Simulation summary

Task: estimate the PBE result for WC-type NbN.
Answer: lattice constant a 2.960 Å, lattice constant c 2.881 Å, density 8.123 g/cm³ and mean distance to the nearest neighbour 2.235 Å
When it is measured, a = 2.95, c = 2.772 Å (WC type, N-deficient, NbN0.80-NbN0.90). When NbN (δ, cubic, B1 (rock-salt), Fm-3m) is measured, the density is 8.47 g/cm³ (calculated from X-ray lattice constants).

Task: estimate the r2SCAN result for Sn2Si2CGe3 [R3m] (at 3 GPa).
Answer: change in volume -3.830 %

Task: estimate the BLYP result for Au2VCS [P-6m2] (remark: without LO-TO splitting).
Answer: top optical phonon 683 cm-1

Q: What does LDA give for AuAgSn2 [Imm2]?
A: The density of states at the Fermi level is 0.333 states/eV per atom.

Q: What does PBEsol give for In3Ga3Sb2As4 [Pm]?
A: The energy of formation is -0.16 eV/atom.

Task: estimate the PBE+D3(BJ) result for Cs2TlBiBr6 [I4/mmm].
Answer: volume 42.8 Å³/atom

Q: What does PBEsol give for PdCd2Zn [Pmm2]?
A: The lattice constant a is 3.007 Å, the lattice constant b is 4.530 Å, the lattice constant c is 4.917 Å, the density is 9.834 g/cm³ and the mean distance to the nearest neighbour is 2.769 Å.

Q: What does PBEsol give for HfZrTi2Se8 [Pmm2] ((001) plane strained biaxially by -2%)?
A: The energy relative to the unstrained cell is 12.73 meV/atom and the mean in-plane stress, positive in tension is -4.536 GPa.

Task: estimate the PBEsol result for YSc2AlN4 [P2/m] ([010] axis strained uniaxially by -3%).
Answer: longest distance from Sc to its first shell of neighbours 2.305 Å and mean transverse strain 0.773 %

Q: What does PBEsol give for Co3Mn2S2 [R-3m] ((0001) plane strained biaxially by -4.5%)?
A: The net moment is 1.01 μB/atom.

Task: estimate the HSE06@PBE result for PbZnSnSe4 [I-4] ([001] axis strained uniaxially by +2%).
Answer: calculated band gap 1.21 eV

Q: What does PBE0@PBE give for YAlO3 [C2/m]?
A: The calculated band gap is 6.59 eV.

Q: What does rSCAN give for a nanosheet of Co2AsI (at the lattice parameters of Fe2AsI)?
A: The calculated band gap is 0.00 eV.

Q: What does PBEsol give for ordered Mg0.5Zn0.5O [P3m1]?
A: The volume is 11.8 Å³/atom.

Task: estimate the HSE06 result for B6N5P [Cm].
Answer: calculated band gap 2.26 eV

Q: What does HSE06@PBE give for KLiAu2S2 [Amm2] (+0.8% biaxial strain in the (001) plane)?
A: The calculated smallest direct gap is 2.998 eV.